Calculated properties

According to DFT-PBEsol, the AgLiCl<sub>2</sub> (10-10) surface (R-3m) (film thickness 4.3 Å) has an E<sub>vac</sub> − E<sub>VBM</sub> of 5.27 eV. According to DFT-PBEsol, tin on the bismuth site (site 2 of 4) in a sheet of ordered Bi<sub>2</sub>S<sub>0.5</sub>Se<sub>2.5</sub> (1 out of 8) (remark: doubtful: the moment doesn't fit the electron count, so bands are partly filled on this k-mesh) has a net spin magnetisation per cell of 0.772 μ_B and a maximum spin magnetic moment on a single atom of 0.156 μ_B. At the DFT-r2SCAN level, Ca<sub>3</sub>ZnO<sub>4</sub> (P-43m) shows a mean atomic volume of 16.1 Å³ per atom. At the HSE06@PBE level, BiCl<sub>2</sub>F (P4/mmm) shows a calculated band-gap energy of 2.02 eV.